Q: What does r²SCAN+D4 give for the (0001) surface of Bi2Sb2Te2S (space group R-3m)?
A: The work function is 4.77 eV.

Q: What does r2SCAN give for the rhombohedral Fe₆CoGe (11-20) surface (space group R3m)?
A: The work function is 4.76 eV.

Q: What does r2SCAN give for the tetragonal TaPd₈ (100) surface (space group I4/mmm)?
A: The work function is 4.68 eV.

Task: estimate the r2SCAN result for the orthorhombic CuPtAsSe₂ (010) surface (space group Cmc2₁).
Answer: work function 4.58 eV

Q: What does r2SCAN give for the (20-3) surface of Fe2Co5 (space group C2/m)?
A: The work function is 4.85 eV.

Q: What does r2SCAN give for the rhombohedral Ta₈Ir (2-1-13) surface (space group R-3)?
A: The work function is 4.73 eV.

Q: What does r2SCAN give for the (210) surface of LiCu2 (space group Fd-3m)?
A: The work function is 3.82 eV.

Q: What does r2SCAN give for the orthorhombic CaPtSn (100) surface (space group Pnma)?
A: The work function is 2.71 eV.

Q: What does r2SCAN give for the rhombohedral Sc₂RuZn₃ (21-31) surface (space group R-3m)?
A: The work function is 3.60 eV.

Task: estimate the r2SCAN result for the hexagonal TmFe₂Al (0001) surface (space group P6₃/mmc).
Answer: work function 3.23 eV

Q: What does r2SCAN give for the orthorhombic SnVO₄ (021) surface (space group Cmmm)?
A: The work function is 4.80 eV.

Q: What does r2SCAN give for the (001) surface of HoNiSi2 (space group Cmcm) (no spin)?
A: The work function is 4.18 eV.